SrAuZnSi₂ (strontium gold zinc silicide) (I4̄m2), neutral Sr vacancy, 25-atom host supercell, chemical potentials taken from the elemental phases; r2SCAN meta-GGA; defect formation energy 3.57 eV
D022 TaNi₃, (100) surface, d_slab = 5.4 Å; r2SCAN+rVV10; E_surf 3.36 J/m²
intermetallic VRuRh₄ (P2/m); HSE06 hybrid DFT; electronic DOS in a window of about ±0.4 eV centered on the Fermi energy 0.691 states/eV per atom
Ga₄Al₄PAs₇ (R3), In dopant on an Al site (site 2 of 2), 1 in every 8 substituted; MACE-MPA-0 (machine-learned potential); energy of substitution 0.56 eV
MoVTe₄ (molybdenum vanadium telluride) (Cm); vdW-DF2; electronic DOS in a window of about ±0.2 eV centered on the Fermi energy 0.464 states/eV per atom
1T-VS₂; AM05; electronic DOS in a window of about ±0.4 eV centered on the Fermi energy 0.650 states/eV per atom; spin polarization near the Fermi level 3.59 %; maximum site-projected spin moment 0.345 Bohr magnetons
ScCuIn (P63/mmc); r2SCAN+SOC (remark: doubtful: it includes the strain energy of another functional's geometry); formation enthalpy -0.40 eV/atom
YZr3N4 (Pm-3m), neutral N vacancy (next to 6 Zr), 32-atom cell; r2SCAN meta-GGA; electronic DOS in a window of about ±0.4 eV centered on the Fermi energy 0.306 states/eV per atom
HgZn₄S₃Te₂ (Cm); r2SCAN+rVV10+SOC (remark: doubtful: it includes the strain energy of another functional's geometry); formation enthalpy -0.67 eV/atom
intermetallic Pt₄Cu₅ (I4/mmm), (001) surface, d_slab = 7.6 Å; WC; WF 5.13 eV
intermetallic Zr₄NbAu₃ (P4/mmm), Pd dopant on an Au site (8-fold site), 1 in every 12 substituted; r2SCAN meta-GGA; energy of substitution -0.11 eV
Ag2Te2Se (C2/m), (100) surface, 13.8 Å film; DFT-LDA; computed electronic band gap 0.00 eV